- Mn3Co3Si2 (R3m): HSE06 density of states within about 0.2 eV of the Fermi energy 0.142 states/eV per atom, spin polarization P close to the Fermi level 85.13 %, largest atomic spin magnetic moment 3.694 μB
- AlB2-type ScB2, Ba substituting for Sc, 1 of 8 replaced: HSE06 substitution energy 7.65 eV
- MgZn2F6 (P-31m), (10-10) surface, 4.4 Å film: r2SCAN ionization energy 8.01 eV
- Y-Sc-Zr-Cu compound YScZr6Cu4 (No. 107): PET-OMat-S (machine-learned potential) volume per atom 20.0 Å^3/atom
- gallium niobium oxide (GaNbO4) (No. 82), Ge substituting for Ga, 1 of 4 replaced: PBEsol theoretical widest DOS gap near the Fermi level E_F 3.656 eV, theoretical energy gap between occupied and unoccupied states 0.303 eV
- chromium gallium hafnium selenide (Cr3GaHfSe8) (No. 160), neutral vacancy on the Se sublattice (next to 2 Cr and 1 Hf), 26-atom supercell, referenced to the pure elements: PBEsol energy of formation 2.93 eV
- cesium lithium iodide (CsLiI2) (No. 129), neutral vacancy on the Li sublattice, 64-atom supercell, referenced to the pure elements: MACE-MPA-0 (machine-learned potential) energy of formation 1.54 eV
- Sr-Ca-Ga compound SrCa2Ga (No. 123), (110) face, 7.9 Å thick layer: PBEsol workfunction 2.86 eV
- Ag3TaSSe3 (No. 160): r2SCAN lattice parameter a 8.633 Å, c-axis lattice parameter 10.99 Å, D_calc 5.432 g/cm3, mean distance to the closest neighbouring atom 2.455 Å, average distance d_avg from Ag to the 4 nearest atoms 2.609 Å
- La-Zn-Ga-Al compound La2ZnGa3Al4 (No. 115), Si substituting for Ga (5-fold site), 1 of 12 replaced: HSE06 substitution energy 0.49 eV
- alpha-Cu3V2O8, Bi substituting for Cu (4-fold site), 1 of 6 replaced: r2SCAN total spin moment per cell 4 μB, largest atomic spin magnetic moment 0.629 μB
- nickel molybdenum fluoride (NiMoF6) (No. 148), neutral H interstitial defect, 32-atom supercell, referenced to the pure elements: PBEsol energy of formation 0.56 eV